{"formula": "zircon-type ScVO4", "sg": "I41/amd", "xc": "r²SCAN+rVV10", "E_form [eV/atom]": -3.18}
{"formula": "Pt2PdSi", "sg": "Cmcm", "xc": "r2SCAN", "E_form [eV/atom]": -0.58}
{"formula": "iron(III) titanate", "sg": "C2/c", "xc": "r2SCAN", "E_form [eV/atom]": -2.28, "experiment": "Fe2TiO5 (pseudobrookite, Cmcm): formation enthalpy -1753.5 kJ/mol, or -2.2717 eV/atom (298 K)"}
{"formula": "Li2BaPt", "sg": "Pmmn", "xc": "r2SCAN", "E_form [eV/atom]": -0.48}
{"formula": "pyrope (Mg3Al2Si3O12)", "xc": "r2SCAN", "E_form [eV/atom]": -3.11, "experiment": "formation enthalpy -1484.9 kcal/mol (298 K)"}
{"formula": "Tl4Si5O12", "sg": "C2/c", "xc": "r2SCAN", "E_form [eV/atom]": -2.42}
{"formula": "holmium oxysulfide", "sg": "P-3m1", "xc": "r²SCAN+rVV10", "E_form [eV/atom]": -3.61}
{"formula": "NaBeAs", "sg": "P63/mmc", "xc": "r²SCAN+rVV10", "E_form [eV/atom]": -0.53}
{"formula": "Ba7Pt5", "sg": "C2/m", "xc": "r2SCAN", "E_form [eV/atom]": -0.77}
{"formula": "Zn4TeS3", "sg": "R3m", "xc": "r2SCAN", "E_form [eV/atom]": -0.81}
{"formula": "Sc4GeS2", "sg": "I4/mmm", "xc": "r2SCAN", "E_form [eV/atom]": -1.43}
{"formula": "InSbTe3", "sg": "P21/m", "xc": "r²SCAN+rVV10", "E_form [eV/atom]": -0.26}
{"formula": "Hf2Ti2N3", "sg": "C2/m", "xc": "r2SCAN", "E_form [eV/atom]": -1.75}
{"formula": "ErGaO3", "sg": "P63cm", "xc": "r²SCANh", "E_form [eV/atom]": -3.08}
{"formula": "TmSc2Bi", "sg": "P4/mmm", "xc": "r2SCAN", "E_form [eV/atom]": -0.38}
{"formula": "Pd5P", "sg": "C2/m", "xc": "r2SCAN", "E_form [eV/atom]": -0.34}
{"formula": "Cu3AlS4", "sg": "I-42m", "xc": "r2SCAN", "E_form [eV/atom]": -0.63}
{"formula": "TiSnSi", "sg": "C2/c", "xc": "PBEsol", "E_form [eV/atom]": -0.31}
{"formula": "Sc3CoC4", "sg": "Immm", "xc": "r²SCAN+rVV10", "E_form [eV/atom]": -0.56}
{"formula": "Pb3SnTe4", "sg": "Pm-3m", "xc": "r²SCAN+rVV10", "E_form [eV/atom]": -0.43}
{"formula": "Ge2Te3", "sg": "P-31m", "xc": "optB86b-vdW", "E_form [eV/atom]": -0.03}
{"formula": "α-tricalcium dinitride", "xc": "r²SCAN+rVV10", "E_form [eV/atom]": -1.00, "experiment": "formation enthalpy -439.6 kJ/mol (298 K)"}
{"formula": "NaCl-type zinc monoselenide", "xc": "r2SCAN", "E_form [eV/atom]": -0.53, "experiment": "ZnSe (F-43m): formation enthalpy -163 kJ/mol (298 K)"}
{"formula": "GaTi4N3", "sg": "P63/mmc", "xc": "r2SCAN", "E_form [eV/atom]": -1.65}
{"formula": "Hf3TaRu4", "sg": "P4/mmm", "xc": "r2SCAN", "E_form [eV/atom]": -0.73}
{"formula": "Nb2PtTe6", "sg": "C2/m", "xc": "r²SCAN+D4", "E_form [eV/atom]": -0.48}
{"formula": "Sc4GeTe3", "sg": "Pm-3m", "xc": "r2SCAN", "E_form [eV/atom]": -1.19}
{"formula": "TaWS4", "sg": "P-6m2", "xc": "optB86b-vdW", "E_form [eV/atom]": -1.00}
{"formula": "Zr4Ga2S", "sg": "Pbam", "xc": "r2SCAN", "E_form [eV/atom]": -0.75}
{"formula": "LaRh2Ge2", "sg": "I4/mmm", "xc": "r2SCAN", "E_form [eV/atom]": -0.97}
{"formula": "Sc3Co2Ge3", "sg": "Cmcm", "xc": "r2SCAN", "E_form [eV/atom]": -0.73}
{"formula": "T′-praseodymium cuprate", "sg": "I4/mmm", "xc": "r²SCAN+U", "E_form [eV/atom]": -2.85}